{"compound": "NiSi", "space_group": "Pnma, #62", "system": "free-standing (001) slab, 0.84 nm thick,, atomic layers: 12, termination: Si on Ni (both faces), unrelaxed first interlayer spacing: 0.59 Å, temperature: 300 K, current direction: [100]", "method": "PBEsol on rescaled r²SCAN geometries", "remark": "not checked against measurements; run without spin, though it may be magnetic", "ratio to the bulk's conductivity (at the same constant relaxation time)": 0.379}
{"compound": "NbSi2", "space_group": "P6222", "system": "free-standing 0.44 nm thick (0001) film, 2 atomic layers, 300 K, current along [10-10]", "method": "r2SCAN meta-GGA", "remark": "not checked against measurements", "ratio to the bulk's conductivity (at the same constant relaxation time)": 2.69}